First-principles data

Q: What does rev-vdW-DF2 give for ZrTi₃O₈ (#21) (+0.5% uniaxial strain along [010])?
A: The mean electron effective mass is 0.67 m_e.

Q: What does GGA-PBEsol give for Sc₂InN₃ (#123) (remark: doubtful: the gap is so narrow that the bands may be inverted)?
A: The mean electron effective mass is 0.24 m_e.